DFT results

With r2SCAN+rVV10, we obtain for Ir1 Se2 Y4 [Cmcm, orthorhombic] a total magnetic moment per atom of 0.04 μB per atom. Calculations on Li4 O6 Os1 Ti1 [C2, monoclinic] with HSE06 yield a calculated lowest direct bandgap of 2.31 eV.